DFT results

DFT (LDA) predicts that Vac_In[0] in Ga1 In1 Te2 [P-6m2, No. 187] (relative to the pure elements, supercell of 32 atoms) (remark: doubtful: it includes the strain energy of another functional's geometry) has a defect formation enthalpy ΔHf of 1.79 eV.
DFT (LDA) gives Vac_Al[0] in Al1 Ni1 [R-3m, No. 166] (biaxially strained by +1.6% in the (0001) plane ({111} in cubic notation), cell of 32 atoms, aluminum-rich conditions) (remark: doubtful: it includes the strain energy of another functional's geometry) a defect formation enthalpy ΔHf of 2.50 eV.
WC gives a neutral Hf-on-Ti antisite in HfTiSi4 [P21/m] (24-atom cell, from the pure elements) (remark: doubtful: it includes the strain energy of another functional's geometry) a defect formation enthalpy ΔHf of 0.05 eV.
DFT (LDA) gives Si_Cu[0] in As1 Cu1 Si1 Zr1 [P4/nmm, No. 129] (relative to the pure elements, supercell of 32 atoms) (remark: doubtful: it includes the strain energy of another functional's geometry) a defect formation enthalpy ΔHf of 1.79 eV.
LAK predicts that H_i[0] in N8 Si1 Ti5 [I-4, No. 82] (relative to the pure elements, supercell of 28 atoms) (remark: doubtful: it includes the strain energy of another functional's geometry) has a defect formation enthalpy ΔHf of 0.48 eV.
PET-OMat-S+D3(BJ) (machine-learned potential) predicts that N_i[0] in wurtzite AlN [P63mc, No. 186] (N-rich environment, 36 atoms per supercell) has a defect formation enthalpy ΔHf of 4.59 eV.
PET-MAD-S 1.6 (machine-learned potential) predicts that Vac_Ta[0] in a sheet of Li1 S4 Ta2 (relative to the pure elements, supercell of 28 atoms) has a defect formation enthalpy ΔHf of 4.94 eV.
PET-OMat-S (machine-learned potential) gives Na_Nb[0] in K1 Na1 Nb1 O6 Sb1 [F-43m, No. 216] (relative to the pure elements, supercell of 40 atoms) a defect formation enthalpy ΔHf of 11.31 eV.